DFT-PBEsol gives MnRu3 [Pmmn, #59] (-2.4% equibiaxial strain in (001)) a cell volume per atom of 12 Å3/atom.

DFT-PBEsol predicts that AgZn2ScSe4 [Pm, #6] has a calculated direct band gap of 0.905 eV.

DFT (LDA) gives tetragonal rutile VO2 (+1.5% shear, axes [001] and [100]) a magnetic moment per atom of 0.3 μB per atom.

DFT-r2SCAN predicts that Ta2SnTe4 [Imm2, #44] has a cell volume per atom of 29 Å3/atom.

DFT-PBEsol gives Rh5Co [P-3m1, #164] (+1% equibiaxial strain in (0001)) a lattice parameter a of 2.680 Å, a c lattice constant of 12.80 Å, a density of 11.96 g/cc, a mean nearest-neighbour (NN) spacing of 2.609 Å, a d_min(Rh–first shell) of 2.551 Å and a distance from Rh to its farthest first-shell neighbor of 2.688 Å.

PET-OMAD-S (machine-learned potential) predicts that AuSbS [C2/m, #12] has an E_form of -0.1 eV/atom.

LAK gives WNb3S7Te [Pm, #6] a DOS within ~0.4 eV of E_F of 0.519 states/eV per atom.

DFT-PBEsol predicts that Mg2PbZnTe4 [Cm] has a directionally averaged hole effective mass (harmonic mean) of 0.579 mₑ.

DFT-r2SCAN gives Zn5Cu [P4/mmm, #123] a DOS within ~0.2 eV of E_F of 0.303 states/eV per atom.

PET-OMat-S (machine-learned potential) gives PtNiCu2Al6 [P3m1, #156] (remark: without LO-TO splitting) a top zone-centre optical mode of 365 1/cm.

DFT-r2SCAN predicts that Cs2NaGaBr6 [Fm-3m, #225] has a calculated direct band gap of 1.954 eV.

MACE-MPA-0+D3(BJ) (machine-learned potential) gives Sr2TeSeV4O16 [C2/m] (+1% uniaxial strain along [100]) a cell volume per atom of 15 Å3/atom.